We ran r²SCAN on substitutional germanium on the silicon site in Ni₂MgSi₂ in No. 139 (1 of 10 replaced) and found that its D(E) averaged from about 0.4 eV below to about 0.4 eV above EF is 0.466 states/eV per atom.
We ran r²SCAN on Al₆Ni₃Co₂Rh in No. 99 and found that its D(E) averaged from about 0.4 eV below to about 0.4 eV above EF is 0.399 states/eV per atom, its spin polarisation of the electronic states near the Fermi level is 6.87 % and its maximum local spin moment is 0.698 Bohr magnetons.
We ran r²SCAN on substitutional indium on the hafnium site in Co₇Hf₄Ge₆ in No. 229 (1 of 8 replaced) and found that its D(E) averaged from about 0.4 eV below to about 0.4 eV above EF is 0.470 states/eV per atom.
When Sc₂PSe in No. 166 is calculated with GGA-PBEsol, the D(E) averaged from about 0.4 eV below to about 0.4 eV above EF is 0.376 states/eV per atom.
We ran LDA on a neutral cobalt-on-tantalum antisite in triple perovskite Ta₂CoBa₃O₉ (30-atom supercell) and found that its D(E) averaged from about 0.4 eV below to about 0.4 eV above EF is 0.354 states/eV per atom, its spin polarisation of the electronic states near the Fermi level is -82.79 %, its total magnetic moment per cell is 7.988 Bohr magnetons and its maximum local spin moment is 2.699 Bohr magnetons.
We ran GGA-PBEsol on Al substituting for Ga (14-fold site) in YRuGa3 in Pm-3m (1 in 18) and found that its D(E) averaged from about 0.4 eV below to about 0.4 eV above EF is 0.419 states/eV per atom.
We ran HSE on a neutral gold-on-zinc antisite in ZnAgAu₂Sc₂Mg₂ in No. 115 (32-atom supercell) and found that its D(E) averaged from about 0.4 eV below to about 0.4 eV above EF is 0.434 states/eV per atom.
We ran HSE on substitutional carbon on the nitrogen site (next to 1 Al) in AlIn₃N₃P in No. 156 (1 of 12 replaced) and found that its D(E) averaged from about 0.4 eV below to about 0.4 eV above EF is 0.057 states/eV per atom.
When substitutional platinum on the palladium site (next to 3 La and 6 Zn) in Zn₄Pd₄La₃ in No. 12 (1 of 12 replaced) is calculated with vdW-DF-cx, the D(E) averaged from about 0.4 eV below to about 0.4 eV above EF is 0.548 states/eV per atom.
When TiZr₂Se₃Te₃ in No. 8 is calculated with MS0, the D(E) averaged from about 0.4 eV below to about 0.4 eV above EF is 0.232 states/eV per atom.
When substitutional indium on the aluminum site (site 3 of 4) in Al₂Cu₃Ag₂ in No. 156 (25% In substitution) is calculated with HSE, the D(E) averaged from about 0.4 eV below to about 0.4 eV above EF is 0.209 states/eV per atom.
When Sr2Pt3AgAl4 in P-4m2 is calculated with r²SCAN+SOC, the D(E) averaged from about 0.4 eV below to about 0.4 eV above EF is 0.502 states/eV per atom.
We ran r²SCAN+rVV10 on substitutional antimony on the tin site (site 1 of 3) in Sn₅Te₆ in No. 12 (1 of 15 replaced) and found that its D(E) averaged from about 0.4 eV below to about 0.4 eV above EF is 0.405 states/eV per atom.
We ran r²SCAN on InZnGeAs₃ in No. 8 and found that its D(E) averaged from about 0.4 eV below to about 0.4 eV above EF is 0.046 states/eV per atom.
When Ni₅Co₃Ge₈ in No. 6 is calculated with r²SCAN-L, the D(E) averaged from about 0.4 eV below to about 0.4 eV above EF is 0.393 states/eV per atom.
We ran HSE on HfTiCu2Ge4 in P4mm and found that its D(E) averaged from about 0.4 eV below to about 0.4 eV above EF is 0.336 states/eV per atom.